First-principles data

hydroxylated monoclinic HfO₂(1̄11) surface (2.3 terminal OH/nm², 2.3 bridging OH/nm²), Hf atom (bonded to 4 F, and to 2 O of the surface) of intact adsorbed HfF4, coverage 0.76 × 10¹⁴ cm⁻² by PBEsol ΔSCF on r2SCAN+rVV10 geometries (remark: not checked against measurements; less sure for a transition metal in a compound) -> Hf 4f7/2 BE shift from Hf with 4 bonded F neighbors in HfF₄ vapor -2.95 eV